Computed values

Crystal	Space group	Case	Theory	Result
Ni4AuCuSn2	R-3m	-	DFT (PBEsol)	density of states within about 0.4 eV of the Fermi level 0.543 states/eV per atom
Rh (elemental rhodium)	-	Pd at a substitutional site (Pd_Rh), 1/27 substitution	DFT (PBEsol)	substitution energy 0.30 eV